Calculated properties

- Fe4CoPt2Ni (Cm): DFT-r2SCAN net magnetic moment μ 1.85 Bohr magnetons per atom
- MnNi2P (Fm-3m, #225): DFT-r2SCAN net magnetic moment μ 1.06 Bohr magnetons per atom
- Re4SeTe7 (P3m1, #156): rev-vdW-DF2 net magnetic moment μ 0.08 Bohr magnetons per atom
- Co2Pd (I4/mcm): SCAN net magnetic moment μ 1.45 Bohr magnetons per atom
- CoO2, sheet, +3.2% uniaxial strain in its plane, at right angles to a shortest lattice vector: DFT-PBEsol net magnetic moment μ 0.33 Bohr magnetons per atom
- Fe5Co4Pd (P4/mmm): DFT (LDA) net magnetic moment μ 2.04 Bohr magnetons per atom
- Sr2HfMnO6 (P4/mmm), +4.5% uniaxial strain along [100], other dimensions held: DFT-PBE (remark: not the ground state) net magnetic moment μ 0.30 Bohr magnetons per atom
- SrMn2As2 (P-3m1, #164), spins alternating (11-20) planes: HSE03 net magnetic moment μ 0.00 Bohr magnetons per atom
- Mn2Co3Ni3 (P-4m2, #115): DFT-r2SCAN net magnetic moment μ 1.75 Bohr magnetons per atom
- HfZr2VN4 (Pmm2), +2.4% uniaxial strain along [010], other dimensions held: DFT-PBE net magnetic moment μ 0.18 Bohr magnetons per atom
- BiNiO2F2 (C2/c, #15): DFT-r2SCAN net magnetic moment μ 0.50 Bohr magnetons per atom
- Eu2YMn (Pnma, #62): PBE+U net magnetic moment μ 3.04 Bohr magnetons per atom